DFT results

gaseous ZrCl(OMe)2, name: chlorodimethoxozirconium / ωB97M-V//ωB97X-D3(BJ) (remark: not checked against measurements) / vertical ionization energy 6.70 eV / adiabatic ionization energy 6.49 eV / vertical electron affinity 0.47 eV / adiabatic electron affinity 0.56 eV / anion vertical detachment energy 0.57 eV
Pt in place of one Ta atom 1.2 Å below the Si-terminated TaSi2(10-12) surface / BEEF-vdW on rescaled rev-vdW-DF2 geometries (remark: the same calculation in rev-vdW-DF2 missed its lab check on pure metals) / substitution energy (Pt taken from solid Pt, Ta returned to solid Ta) 0.23 eV / segregation energy (from the like site 4.2 Å deep, negative if this site is favored) -1.50 eV
decomposition of adsorbed Al(CH3CH(CH2)CH3)2(Me-amd) to adsorbed Al(CH3CH(CH2)CH3)(Me-amd) and CH3CH(CH2)CH3 on the (110) surface of CoAl terminated by aluminum and cobalt, Me-amd: N,N'-dimethylacetamidinate / harmonic transition-state theory on optB88-vdW//rev-vdW-DF2 (remark: the same calculation in rev-vdW-DF2 missed its lab check on barriers; the program warned about an electronic state; the saddle has no imaginary mode on a rigid slab) / log10 of the forward rate constant in s⁻¹ (200 °C) 6.8 / log10 of the forward rate constant in s⁻¹ (300 °C) 7.8 / log10 of the forward rate constant in s⁻¹ (400 °C) 8.4
B + In system (two neutral atoms in free space), lowest-energy electronic state found / scalar-relativistic r2SCAN / highest occupied orbital energy (0.4 Å apart) -6.10 eV / highest occupied orbital energy (0.45 Å apart) -5.57 eV / highest occupied orbital energy (0.5 Å apart) -5.31 eV / highest occupied orbital energy (0.6 Å apart) -6.06 eV / highest occupied orbital energy (0.7 Å apart) -6.12 eV / highest occupied orbital energy (0.8 Å apart) -6.22 eV
unsupported (101) slab of rutile TiO2 (space group P42/mnm) containing 6 cation layers, 2×1 slab model with a 50 Å² cross section, 1 H2O added to each of its two faces / one-shot HSE06 on r2SCAN+rVV10 orbitals and geometries (remark: not checked against measurements; sensitive to the arrangement of H; one-shot gaps come out too wide in this compound; the k-mesh can miss a band edge) / electron affinity (from the bulk band edge, mean of both faces) 3.31 eV
cubic copper (Cu) (Fm-3m), freestanding (110) thin film (t = 0.76 nm), 6 atomic planes, ordered array of 5.5 N adatoms per nm² on the upper surface, at 300 K, current flow in the [001] direction / PBEsol on rescaled r2SCAN geometries (remark: not checked against measurements) / ballistic conductance per width 4.77 G₀/nm / ballistic conductance per cross-sectional area 0.489 ×10¹⁵ S/m² / ratio to the bulk's ballistic conductance per area 0.437 / ratio to the bulk's conductivity (at the same constant relaxation time) 0.305 / ratio to the clean film's ballistic conductance (along the same crystal direction) 0.462
o-ZrO2 (Pca2₁, polar), (111) film, equibiaxial strain -1%, single domain, long axis labelled 1, polarization axis labelled 3 with its sense taken from the fluorite parent / DFT (PBEsol) (remark: not checked against measurements) / elastic constant C11 393 GPa / elastic constant C22 382 GPa / elastic constant C33 364 GPa / elastic constant C23 130 GPa / elastic constant C13 124 GPa / elastic constant C12 162 GPa
clean W(110), reaction HfCp(NMe2)3 → C11H22HfN3* + H* (by C-H scission; HfCp(NMe2)3 = (cyclopentadienyl)tris(dimethylamido)hafnium) at a full inhibitor layer of diethyl sulfide (bound by Et2S → C2H5S* + C2H5*; 2.7 per nm²), 1.48 nm² surface unit cell, gas-phase pressure of 10 Pa / transition-state theory on rev-vdW-DF2//r2SCAN+rVV10 (remark: not checked against measurements; assumes that the H is carried off; the inhibitors move aside, over an unknown barrier; with estimated vibrations) / log10 of the net rate per site in s⁻¹, ignoring competing reactions (150 °C) -17.1 / log10 of the net rate per site in s⁻¹, ignoring competing reactions (250 °C) -15.2 / log10 of the net rate per site in s⁻¹, ignoring competing reactions (350 °C) -13.9
reaction Ir(MeCp)(cod)* + O* → Ir(cyclo[CCH2CH2CHCHCH2CH2CH])(MeCp)* + OH* on Ir(111), cod: 1,5-cyclooctadiene / optB88-vdW//rev-vdW-DF2 (remark: this method puts whole depositions too far uphill) / reaction energy (each species adsorbed separately) -2.23 eV
wurtzite AlN alloyed with Li and Ti at 4.17% and 8.33% of the cation sites, respectively, σ = 0, Al42Ti4Li2N48 SQS (one configuration), homogeneous P reversal, wurtzite → h-BN-like → inverted wurtzite / DFT-LDA (remark: the same calculation in r2SCAN+rVV10 missed its lab check; real films switch at far lower fields) / intrinsic coercive field from the path's steepest slope (forward) 18.9 MV/cm / intrinsic coercive field from the path's steepest slope (backward) 18.6 MV/cm
bixbyite In2O3 (Ia-3), F on O's site next to N on O's site, charge +1, spin 1/2, about C1 symmetry, nucleus: F with 4 In at 2.28 to 2.37 Å, part of the defect, 2.72 Å from the atom with the most spin / hybrid DFT (HSE06) (remark: in a test radical the isotropic part was over 25% off the all-electron value) / isotropic ¹⁹F hyperfine coupling a 38.7 MHz / axial ¹⁹F hyperfine coupling b (A∥ = a + 2b) 23.7 MHz
glassy InGaZnO4, O atom (bonded to 2 Ga and 1 Zn; 3.65 Å from the defect) at an O vacancy (charge +2; the missing O was bonded to 2 Ga and 1 Zn; nearest metals Zn at 1.9 Å, Ga at 2.1 Å, Ga at 2.7 Å, In at 3.6 Å and Ga at 3.8 Å) / HSE06 on r2SCAN geometries (remark: such values missed their lab check; a learned potential made the glass; includes a lasting rearrangement of the glass) / quadrupole coupling C_Q of ¹⁷O 5.22 MHz
amorphous In-Ga-Zn oxide (In:Ga:Zn = 1:4:1), O atom (bonded to 3 Ga; 2.96 Å from the defect) at an O vacancy (charge 0; the missing O was bonded to 3 Ga; nearest metals Ga at 1.5 Å, Ga at 1.7 Å, Ga at 2.3 Å, Ga at 3.1 Å and Zn at 3.1 Å) / HSE06 on r2SCAN geometries (remark: such values missed their lab check; a learned potential made the glass) / quadrupole coupling C_Q of ¹⁷O 5.08 MHz
(2×1)-reconstructed Si(100) surface with each dimer atom capped by one H, Hf atom (in C3H9HfO3; bonded to 3 O, and to Si of the surface) of the adsorbed product of the step Si-H* + Hf(OMe)4 → Si-Hf(OMe)3* + MeOH, surface coverage 0.85 nm⁻² / r2SCAN+rVV10 (remark: the product may have lower forms) / bond length Hf-O 1.90 Å / bond length Hf-Si (to the surface) 2.71 Å / height above the adsorbate-free surface's top heavy atom 2.7 Å
low quartz (silicon(IV) oxide), S(O)-C(Si), charge +1, C1 symmetry, local vibrational mode: the highest of 2, mainly a stretch of O-C / DFT (r2SCAN) (remark: its lab check passed, but had no case like this) / isotope shift of the harmonic wavenumber (¹³C in place of ¹²C at the defect's C) -38.5 cm-1 / isotope shift of the harmonic wavenumber (¹⁸O in place of ¹⁶O at an O 1.28 Å from the defect's C) -17.0 cm-1
GaN(0001), with three F for every four top Ga atoms, reaction Ga* + F* + HCl(g) → GaCl* + HF(g) at a top Ga atom (originally bonded to 3 N and 3 F), A = 1.40 nm² per surface cell / rev-vdW-DF2//r2SCAN+rVV10 (remark: not checked against measurements; the polar slab has an unscreened field) / reaction energy of the ligand's uptake -0.47 eV
amorphous 1:3:2 indium-gallium-zinc oxide, O atom (neighbours Ga at 1.83 Å (which has 4 O), Zn at 1.98 Å (4 O), Zn at 2.15 Å (4 O); 2.41 Å from the defect) at interstitial H (charge 0; as H on metal; nearest metals Zn at 1.7 Å, Zn at 1.9 Å, Zn at 2.7 Å, In at 2.8 Å and Zn at 2.8 Å) / LAK on r2SCAN geometries (remark: a learned potential made the glass; this form is never the stable one in HSE06) / isotropic ¹⁷O hyperfine coupling -46.1 MHz / principal ¹⁷O hyperfine value (smallest in size) -28.4 MHz / principal ¹⁷O hyperfine value (middle in size) -28.8 MHz / principal ¹⁷O hyperfine value (largest in size) -81.1 MHz
P21/c monoclinic phase of ZrO2 with Ag dopants at 6.25% of cation sites and charge-neutralizing O vacancies at 4.69% of sites, zero external stress, random alloy modelled by one Zr30Ag2O61 SQS / r2SCAN+rVV10 / effective coordination number of Ag 3.6 / mean bond length of Ag 2.266 Å / effective coordination number of Zr 6.5 / mean bond length of Zr 2.132 Å / effective coordination number of O 3.3 / mean bond length of O 2.135 Å
clean Pd(111), etch step HBr(g) → Br (on 3 Pd) + H (on 3 Pd) (HBr breaking its H-Br bond), A = 1.05 nm² per surface cell / r2SCAN+rVV10 (remark: not checked against measurements; r2SCAN+rVV10's magnetism here may be an artefact) / reaction energy (from the separated reactants to the product) -2.14 eV
the reaction P2* → 2 P* on Ni/Si-terminated NiSi(111) / RPBE//rev-vdW-DF2 (remark: not checked against measurements) / reaction energy (each species adsorbed separately) -0.58 eV
isolated Mo_ad on Ta(110) (biaxial tension, ε = 1.5%) / transition-state theory on r2SCAN+rVV10 (remark: not checked against measurements) / rate per path of hopping in the easiest direction (25 °C) 12 s⁻¹ / rate per path of hopping in the easiest direction (100 °C) 2300 s⁻¹ / rate per path of hopping in the easiest direction (250 °C) 930000 s⁻¹ / rate per path of hopping in the easiest direction (400 °C) 2.6e+07 s⁻¹
gaseous Zn(O2CH), name: (formato)zinc / ωB97M-V//ωB97X-D3(BJ) / Zn 4s share of the orbital emptied by vertical ionization 67 % / O 2p share of the orbital emptied by vertical ionization 17 % / share of the orbital emptied by vertical ionization that lies outside the free atoms' occupied shells 11 % / root-mean-square radius of the orbital emptied by vertical ionization 1.8 Å
decomposition of surface-bound CH3NC(CH3)NCH2 to surface-bound CH3NC(CH3)NCH and hydrogen adatom on Co(0001) / RPBE//rev-vdW-DF2 (remark: not checked against measurements) / reaction energy (each species adsorbed separately) -0.13 eV
amorphous MoO3 with 4.1 OH/nm² (model of the native oxide on Mo), reaction O-H* + Ru(tmm)(CO)3 → O-Ru(CO)3(tmm·H)* (Ru(tmm)(CO)3 = tricarbonyl(trimethylenemethane)ruthenium) at a full inhibitor layer of acetic acid (bound by AcOH + OH* → C2H3O2* + H2O; 4.1 per nm²), less one molecule per cell,, slab cell with a surface area of 1.46 nm² / r2SCAN+rVV10 (remark: not checked against measurements; a structure isn't fully relaxed; one patch of a glass that a learned potential made; the reference layer relaxed to a lower form) / reaction energy (from the separated reactants to the adsorbed products) -0.68 eV